DFT results

product adduct of the vapor-phase abstraction step RuCl₂(CO)₃ + SiH₃ → RuCl(CO)₃ + SiH₃Cl, doublet
functional: ωB97X-D3(BJ)
entropy change from the isolated reactants at 298 K and 1 bar: -138.1 J/(mol K)
overall charge on the first reactant's atoms by Hirshfeld (stockholder) partitioning: -0.14 e
net spin population on the first reactant fragment: 0.99

an intermediate of the gas-phase ligand exchange MoCl4 + Al(CH3)3 → Mo(CH3)Cl3 + Al(CH3)2Cl, triplet, with both the old and the new bonds
functional: ωB97X-D3(BJ) (ωB97X-V for some structures)
entropy change from the isolated reactants at 298 K and 1 bar: -185.0 J/(mol K)